Calculated properties

According to PBE+SOC, W3Mo [C2/m] (R-3m order) (remark: doubtful: it includes the strain energy of another functional's geometry) has a relative energy E_rel (reference: P2/m ordering) of -0.495 meV per atom.
At the PBEsol level, LaInScAlO6 [I-4] shows a formation enthalpy of -2.90 eV atom⁻¹.
According to HSE06, AuCrS2 [R-3m] (remark: not the ground state) has a largest atomic spin magnetic moment of 2.836 μB.
According to LDA, CdMnO2 [R-3m] has a total magnetic moment per atom of 1.24 μ_B/atom.